Simulation summary

crystal & space group & method & result & experiment \\
\hline
Ca$_2$AuP & R$\bar{3}$m & r2SCAN+rVV10 & mass per unit volume 4.90 g cm⁻³; energy above the lowest-energy combination of other phases 109 meV/atom; cohesion energy 3.95 eV/atom & - \\
La$_4$Sn$_2$Br$_3$ & P$\bar{3}$m1 & optB86b-vdW & mass per unit volume 5.65 g cm⁻³; energy above the lowest-energy combination of other phases 67 meV/atom; N(E$_F$) 0.29 per eV per atom & - \\
rock-salt TiC & Fm-3m & r2SCAN meta-GGA & mass per unit volume 4.91 g cm⁻³; energy above the lowest-energy combination of other phases -47 meV/atom; cohesion energy 7.12 eV/atom; N(E$_F$) 0.12 per eV per atom & density = 4.92 g/cm³ (face centered cubic), cohesive energy = 1370 kJ/mol, or 7.1 eV per atom (B1) \\
ReAl$_{31}$Sb$_8$As$_{24}$ & R3m & r2SCAN+rVV10 & mass per unit volume 4.06 g cm⁻³; energy above the lowest-energy combination of other phases 88 meV/atom; cohesion energy 3.86 eV/atom & - \\
Mo2CrB2 & P4/mbm & r2SCAN meta-GGA & mass per unit volume 8.33 g cm⁻³; energy above the lowest-energy combination of other phases -10 meV/atom; cohesion energy 5.84 eV/atom; N(E$_F$) 0.50 per eV per atom & - \\
Sc$_8$MgC$_5$ & C2/m & r2SCAN meta-GGA & mass per unit volume 3.10 g cm⁻³; energy above the lowest-energy combination of other phases -12 meV/atom; cohesion energy 5.73 eV/atom; N(E$_F$) 0.31 per eV per atom & - \\
BiInSe$_3$ & Cmc2$_1$ & rev-vdW-DF2 & mass per unit volume 6.62 g cm⁻³; energy above the lowest-energy combination of other phases 22 meV/atom & - \\
BaBi$_4$O$_9$ & Cmc2$_1$ & r2SCAN meta-GGA & mass per unit volume 8.37 g cm⁻³; energy above the lowest-energy combination of other phases 49 meV/atom; cohesion energy 4.00 eV/atom; N(E$_F$) 0.18 per eV per atom & - \\
AgCu$_2$AsSe$_4$ & I$\bar{4}$2m & r2SCAN+rVV10 & mass per unit volume 5.80 g cm⁻³; energy above the lowest-energy combination of other phases 16 meV/atom; cohesion energy 3.31 eV/atom; N(E$_F$) 0.04 per eV per atom & - \\
Pb$_{15}$NbTe$_{24}$ & P1 & r2SCAN+rVV10 & mass per unit volume 7.74 g cm⁻³; energy above the lowest-energy combination of other phases 124 meV/atom; cohesion energy 3.13 eV/atom & - \\
Ti$_{53}$GaC$_{27}$N$_{27}$ & P1 & r2SCAN meta-GGA & mass per unit volume 5.19 g cm⁻³; energy above the lowest-energy combination of other phases 31 meV/atom; cohesion energy 6.88 eV/atom; N(E$_F$) 0.31 per eV per atom & - \\
Cr$_3$(PO$_4$)$_2$ (chromous phosphate) & P2$_1$/c & r2SCAN+U & mass per unit volume 3.75 g cm⁻³; energy above the lowest-energy combination of other phases 41 meV/atom & - \\
Pd$_2$Au$_3$In$_3$ & P$\bar{6}$2m & r2SCAN+rVV10 & mass per unit volume 13.16 g cm⁻³; energy above the lowest-energy combination of other phases 7 meV/atom; cohesion energy 3.90 eV/atom; N(E$_F$) 0.20 per eV per atom & - \\
HfPtSi & F$\bar{4}$3m & r2SCAN meta-GGA & mass per unit volume 11.92 g cm⁻³; energy above the lowest-energy combination of other phases 54 meV/atom; cohesion energy 6.68 eV/atom & - \\
Ba2Ca(BO3)2 & C2/m & r2SCAN+rVV10 & mass per unit volume 4.79 g cm⁻³; energy above the lowest-energy combination of other phases -43 meV/atom; cohesion energy 6.46 eV/atom & - \\
Mg$_2$Hg$_2$CdSe$_5$ & I$\bar{4}$m2 & r2SCAN+rVV10 & mass per unit volume 5.75 g cm⁻³; energy above the lowest-energy combination of other phases 27 meV/atom; cohesion energy 2.80 eV/atom & - \\
Li$_2$CoO$_2$ & P$\bar{3}$m1 & r2SCAN meta-GGA & mass per unit volume 4.11 g cm⁻³; energy above the lowest-energy combination of other phases 104 meV/atom; cohesion energy 4.33 eV/atom & - \\
CuHg$_2$AlSe$_4$ & I$\bar{4}$ & r2SCAN+rVV10 & mass per unit volume 6.75 g cm⁻³; energy above the lowest-energy combination of other phases 7 meV/atom; cohesion energy 3.01 eV/atom & - \\
Dy3Sb2Se & Immm & r2SCAN+rVV10 & mass per unit volume 8.23 g cm⁻³; energy above the lowest-energy combination of other phases -1 meV/atom; N(E$_F$) 0.27 per eV per atom & - \\
CdI2-type titanium ditelluride & - & optB86b-vdW & mass per unit volume 6.33 g cm⁻³; energy above the lowest-energy combination of other phases -28 meV/atom; N(E$_F$) 0.52 per eV per atom & density = 6.26 g/cm³ (CdI2 type, X-ray diffraction) \\
L12 scandium trialuminide & - & DFT (PBEsol) & mass per unit volume 3.10 g cm⁻³; energy above the lowest-energy combination of other phases -100 meV/atom; N(E$_F$) 0.32 per eV per atom & density = 3.032 g/cm³ (X-ray density) \\
cubic triniobium tin & - & DFT-LDA & mass per unit volume 9.27 g cm⁻³; energy above the lowest-energy combination of other phases -63 meV/atom; N(E$_F$) 1.82 per eV per atom & density = 8.91 g/cm³ (x-ray lattice parameters) \\
CoTcSb$_2$O$_6$ & C2/c & r2SCAN+U & mass per unit volume 6.39 g cm⁻³; energy above the lowest-energy combination of other phases 110 meV/atom & - \\
spinel Cu$_2$GeO$_4$ & I4$_1$/amd & r2SCAN+rVV10 & mass per unit volume 5.92 g cm⁻³; energy above the lowest-energy combination of other phases 50 meV/atom; cohesion energy 4.61 eV/atom & - \\
BaNd2S4 & I-42d & r2SCAN+rVV10 & mass per unit volume 5.38 g cm⁻³; energy above the lowest-energy combination of other phases 33 meV/atom & BaNd2S4 (CaFe2O4 type, Pnma): density = 4.83 g/cm³ (X-ray density) \\
In$_5$SnSb$_3$Te & P1 & r2SCAN+rVV10 & mass per unit volume 5.60 g cm⁻³; energy above the lowest-energy combination of other phases 10 meV/atom; cohesion energy 2.96 eV/atom & - \\
NaGaP & C2/m & r2SCAN+rVV10 & mass per unit volume 3.15 g cm⁻³; energy above the lowest-energy combination of other phases 54 meV/atom; cohesion energy 3.01 eV/atom & - \\
B2 PdBe & Pm$\bar{3}$m & r2SCAN meta-GGA & mass per unit volume 8.62 g cm⁻³; energy above the lowest-energy combination of other phases -42 meV/atom; cohesion energy 4.53 eV/atom; N(E$_F$) 0.46 per eV per atom & density = 8.54 g/cm³ (X-ray density) \\
Ba$_3$Sc$_2$O$_6$ & I4/mmm & r2SCAN meta-GGA & mass per unit volume 5.38 g cm⁻³; energy above the lowest-energy combination of other phases -11 meV/atom; cohesion energy 6.16 eV/atom & - \\
Rb2MnF4 & I4/mmm & r2SCAN+U+rVV10 & mass per unit volume 4.12 g cm⁻³; energy above the lowest-energy combination of other phases -3 meV/atom & density = 3.987 g/cm³ (K2NiF4 type, X-ray density) \\
Cr3Si-type Ta$_3$Pt & - & r2SCAN meta-GGA & mass per unit volume 17.80 g cm⁻³; cohesion energy 7.85 eV/atom; N(E$_F$) 1.227 per eV per atom & - \\
Mg$_3$In$_2$Cl$_8$ & C2/m & r2SCAN+rVV10 & mass per unit volume 2.79 g cm⁻³; energy above the lowest-energy combination of other phases 38 meV/atom; cohesion energy 3.45 eV/atom & - \\